r2SCAN, of the electrons alone, at long wavelengths run on NaBiTe2 (R-3m) finished: birefringence magnitude = 1.039, refraction index = 3.458
r2SCAN, of the electrons alone, at long wavelengths run on In3P3S4Sn4 (R3m, no. 160) finished: birefringence magnitude = 0.454, refraction index = 4.077
r2SCAN, of the electrons alone run on Br4HgTl2 (P4/mmm, no. 123) finished: birefringence magnitude = 0.125, refraction index = 2.362
HSE06, of the electrons alone, at long wavelengths run on AsF4Tl (P21/m, no. 11) finished: birefringence magnitude = 0.080, refraction index = 1.514
r2SCAN, of the electrons alone, at long wavelengths run on vanadium dioxyfluoride (Cc, no. 9) finished: birefringence magnitude = 0.533, refraction index = 2.273
r2SCAN, of the electrons alone, at long wavelengths run on Na4SrAs2 (R-3m) finished: birefringence magnitude = 0.087, refraction index = 2.707
r2SCAN, of the electrons alone run on bismuth sulfobromide (C2/m, no. 12) finished: birefringence magnitude = 0.631, refraction index = 2.676
r2SCAN, of the electrons alone, at long wavelengths run on Al2Be3F14Na2 (P1, no. 1) finished: birefringence magnitude = 0.011, refraction index = 1.310
r2SCAN, of the electrons alone, at long wavelengths run on BNaO5U (Cm, no. 8) finished: birefringence magnitude = 0.324, refraction index = 1.885
r2SCAN, of the electrons alone, at long wavelengths run on Ga2Sb2Te5 (P3m1, no. 156) finished: birefringence magnitude = 1.436, refraction index = 4.490
r2SCAN, of the electrons alone, at long wavelengths run on Sr2AsI (R-3m) finished: birefringence magnitude = 0.098, refraction index = 2.313
r2SCAN, of the electrons alone run on Cl6ILi3 (P-1, no. 2) finished: birefringence magnitude = 0.382, refraction index = 1.788
r2SCAN, of the electrons alone, at long wavelengths run on As2SO6 (P21212) finished: birefringence magnitude = 0.189, refraction index = 1.799
r2SCAN, of the electrons alone, at long wavelengths run on BGaHgSe4 (I-4, no. 82) finished: birefringence magnitude = 0.246, refraction index = 2.908
r2SCAN, of the electrons alone, at long wavelengths run on BaBr3Rb (R3c, no. 161) finished: birefringence magnitude = 0.014, refraction index = 1.609
r2SCAN, of the electrons alone, at long wavelengths run on Na2P2Si (Ibam, no. 72) finished: birefringence magnitude = 0.469, refraction index = 2.457
r2SCAN, of the electrons alone, at long wavelengths run on Ba2H3IO6 (P31m, no. 157) finished: birefringence magnitude = 0.047, refraction index = 1.832
r2SCAN, of the electrons alone, at long wavelengths run on monoclinic BiLaOS2 finished: birefringence magnitude = 0.962, refraction index = 3.197
r2SCAN, of the electrons alone run on cadmium chloride (R-3m, no. 166) finished: birefringence magnitude = 0.146, refraction index = 1.810; vs experiment: refractive index 1.85 (at 589 nm, middle principal value)
HSE06+D3, of the electrons alone, at long wavelengths run on antimony arsenide (P63mc, no. 186) finished: birefringence magnitude = 1.051, refraction index = 3.051
r2SCAN, of the electrons alone, at long wavelengths run on LiCd2Br2Cl3 (P3m1) finished: birefringence magnitude = 0.139, refraction index = 1.806
r2SCAN, of the electrons alone, at long wavelengths run on hexagonal lanthanum chloride (P63/m, no. 176) finished: birefringence magnitude = 0.077, refraction index = 1.900; vs experiment: refractive index 1.9 (hexagonal)
r2SCAN, of the electrons alone, at long wavelengths run on I2O2TaTl (P4/mmm, no. 123) finished: birefringence magnitude = 0.268, refraction index = 2.620
r2SCAN, of the electrons alone, at long wavelengths run on CuHfSe3Tl (Cmcm, no. 63) finished: birefringence magnitude = 0.469, refraction index = 3.293
r2SCAN, of the electrons alone, at long wavelengths run on Ba(BH4)Br (R3m) finished: birefringence magnitude = 0.023, refraction index = 1.746
r2SCAN, of the electrons alone, at long wavelengths run on InPS4 (I-4, no. 82) finished: birefringence magnitude = 0.057, refraction index = 2.306; vs experiment: refractive index 2.3963 (at 546 nm, in the basal plane)
HSE06, of the electrons alone, at long wavelengths run on zinc cyanamide (R3m, no. 160) finished: birefringence magnitude = 0.429, refraction index = 1.817
r2SCAN, of the electrons alone, at long wavelengths run on Rb3NbTe4 (P-421c) finished: birefringence magnitude = 0.008, refraction index = 2.204
r2SCAN, of the electrons alone, at long wavelengths run on CaCl4Pb (P4/mmm, no. 123) finished: birefringence magnitude = 0.008, refraction index = 1.912
r2SCAN, of the electrons alone run on As3IrSi3 (Cm, no. 8) finished: birefringence magnitude = 0.282, refraction index = 3.890
r2SCAN, of the electrons alone, at long wavelengths run on I2Na5S4Sb (Amm2, no. 38) finished: birefringence magnitude = 0.063, refraction index = 1.866
r2SCAN, of the electrons alone, at long wavelengths run on Cl4KTl (I41/a, no. 88) finished: birefringence magnitude = 0.016, refraction index = 1.731